At the HSE06 on r2SCAN+rVV10 geometries level, a rutile-type TiO$_{2}$–GeO$_{2}$ superlattice with (100) interfaces (repeating sequence of 2 then 1 cation planes, unstressed cell) (remark: not checked against measurements) shows an energy relative to 0.667 rutile TiO2 + 0.333 rutile GeO2 of 12.9 meV per formula unit.